compound; symmetry; case; theory; remark; formation energy per atom [eV per atom]
tetragonal NbPO5; P4/nmm; P4/n starting geometry; LDA; doubtful: it includes the strain energy of another functional's geometry; -2.82